DFT results

Ba4O3Te [Pmmm, orthorhombic]
functional: DFT (r2SCAN)
theoretical bandgap: 1.8 eV